DFT results

GGA-PBEsol gives PRuSc (P6̄2m) a density ρ of 6.718 g cm⁻³, a mean nearest-neighbour distance of 2.509 Å, a cell length a of 6.488 Å, a c-axis lattice parameter of 3.600 Å and an average Ru-site bond length (12 nearest neighbors) of 2.732 Å.
r²SCAN predicts that Hf₂KO₆Sc (Amm2) has a density ρ of 6.545 g cm⁻³, a mean nearest-neighbour distance of 2.085 Å, a cell length a of 8.136 Å, a b-axis lattice constant of 5.659 Å, a c-axis lattice parameter of 5.919 Å and an average Hf-site bond length (6 nearest neighbors) of 2.069 Å.
PBE+D3(BJ) predicts that ordered HfS₀.₅Se₁.₅ (P3m1) has a density ρ of 7.335 g cm⁻³, a mean nearest-neighbour distance of 2.626 Å, a cell length a of 3.689 Å, a c-axis lattice parameter of 12.02 Å and an average Hf-site bond length (6 nearest neighbors) of 2.637 Å.
GGA-PBE predicts that LiCrRu2 (Fm-3m) (-1% biaxial strain in the (001) plane) has a density ρ of 8.850 g cm⁻³, a mean nearest-neighbour distance of 2.515 Å, a distance from chromium to the closest atom in its first coordination shell of 2.515 Å, a largest Cr–ligand distance in the first coordination shell of 2.515 Å and a strain perpendicular to the (001) plane of 1.129 %.
PBE+D3(BJ) gives Br₂MoP₂W (P6̄m2) a density ρ of 7.879 g cm⁻³, a mean nearest-neighbour distance of 2.541 Å, a cell length a of 3.155 Å, a c-axis lattice parameter of 12.26 Å and an average Br-site bond length (3 nearest neighbors) of 2.646 Å.
GGA-PBE predicts that TaNb2TiCo8 (P3m1) has a density ρ of 9.706 g cm⁻³, a mean nearest-neighbour distance of 2.489 Å, a cell length a of 4.763 Å, a c-axis lattice parameter of 7.715 Å and an average Ti-site bond length (16 nearest neighbors) of 2.809 Å.
GGA-PBE predicts that A-site-ordered perovskite calcium copper titanate (-0.75% (001) biaxial strain) has a density ρ of 4.963 g cm⁻³, a mean nearest-neighbour distance of 2.001 Å, a distance from calcium to the closest atom in its first coordination shell of 2.597 Å, a largest Ca–ligand distance in the first coordination shell of 2.620 Å and a strain perpendicular to the (001) plane of 0.491 %.
GGA-PBE predicts that Au₂BiPPb (Amm2) has a density ρ of 9.680 g cm⁻³, a mean nearest-neighbour distance of 2.543 Å, a cell length a of 12.30 Å, a b-axis lattice constant of 3.756 Å, a c-axis lattice parameter of 12.49 Å and an average Bi-site bond length (4 nearest neighbors) of 2.697 Å.
r²SCAN gives HfSnO4 (P4/mmm) a density ρ of 9.259 g cm⁻³, a mean nearest-neighbour distance of 2.189 Å, a cell length a of 3.578 Å, a c-axis lattice parameter of 5.060 Å and an average Sn-site bond length (8 nearest neighbors) of 2.194 Å.
GGA-PBEsol gives InLi₂Pb (P6₃/mmc) a density ρ of 5.768 g cm⁻³, a mean nearest-neighbour distance of 2.872 Å, a cell length a of 5.101 Å, a c-axis lattice parameter of 8.584 Å and an average In-site bond length (9 nearest neighbors) of 3.168 Å.
GGA-PBE gives hexagonal lanthanum chloride a density ρ of 3.713 g cm⁻³, a mean nearest-neighbour distance of 2.960 Å, a cell length a of 7.604 Å, a c-axis lattice parameter of 4.380 Å and an average Cl-site bond length (11 nearest neighbors) of 3.319 Å. When it is measured, the density is 3.84 g/cm³ (298 K) and a = 7.483, c = 4.375 Å.
GGA-PBEsol predicts that rock-salt LaAs (Fm-3m) (-1% biaxial strain in the (001) plane) has a density ρ of 6.328 g cm⁻³, a mean nearest-neighbour distance of 3.026 Å, a distance from lanthanum to the closest atom in its first coordination shell of 3.026 Å, a largest La–ligand distance in the first coordination shell of 3.064 Å and a strain perpendicular to the (001) plane of 0.264 %.
GGA-PBEsol predicts that Hf3NbO8 (Pmm2) has a density ρ of 9.688 g cm⁻³, a mean nearest-neighbour distance of 2.050 Å, a cell length a of 3.562 Å, a b-axis lattice constant of 7.112 Å, a c-axis lattice parameter of 5.117 Å and an average Nb-site bond length (4 nearest neighbors) of 2.033 Å.
GGA-PBEsol predicts that ZnSnSe2 (Pm) has a density ρ of 5.524 g cm⁻³, a mean nearest-neighbour distance of 2.529 Å, a cell length a of 4.039 Å, a b-axis lattice constant of 4.122 Å, a c-axis lattice parameter of 6.457 Å and a lattice angle β of the conventional cell of 107.0 deg.
GGA-PBEsol predicts that AgCuI₂ (R3̄m) has a density ρ of 7.272 g cm⁻³, a mean nearest-neighbour distance of 2.856 Å, a cell length a of 4.061 Å, a c-axis lattice parameter of 20.39 Å and an average I-site bond length (6 nearest neighbors) of 2.898 Å.
PBE+D3(BJ) predicts that ReS₂Se₂Ti (P6̄m2) has a density ρ of 6.830 g cm⁻³, a mean nearest-neighbour distance of 2.472 Å, a cell length a of 3.307 Å, a c-axis lattice parameter of 11.71 Å and an average Re-site bond length (6 nearest neighbors) of 2.516 Å.